Simulation summary

1. PtTe2/PtS2 bilayer: r2SCAN+rVV10 interlayer binding energy per unit area 14.8 meV/Å^2, interlayer distance 3.54 Å, interfacial dipole -0.197 eV
2. I4/mmm MoSi2(110) on I4/mmm Bi2O2Te(101), fit 2: r2SCAN+rVV10 minimum distance across the interface d_min 2.69 Å, interfacial dipole 0.726 eV